Computed values

## NiFe<sub>2</sub> in Fm-3m, cubic
RPBE results
density of states within about 0.2 eV of the Fermi level: 1.099 states/eV per atom
mean Fermi velocity: 2.687 10⁵ m/s
spin polarisation near the Fermi level: -76.90 %
shear modulus (Hill average): 8.89 GPa
Young's modulus (Hill average): 26.11 GPa
elastic constant C11: 152.6 GPa

## Sr<sub>2</sub>MgOsO<sub>6</sub> in Fm-3m, cubic, +6.75% shear, axes [110] and [001]
PBEsol results
density of states within about 0.2 eV of the Fermi level: 0.434 states/eV per atom
spin polarisation near the Fermi level: 45.13 %
largest spin moment on one atom: 1.083 μB
energy relative to the unstrained cell: 13.69 meV/atom
shear stress: 5.334 GPa